GeSb2STe3 in Imm2, orthorhombic by PBE -> lattice constant a 5.948 Å, lattice constant b 6.054 Å, lattice constant c 12.19 Å, density 5.532 g/cm³, mean distance to the nearest neighbour 2.723 Å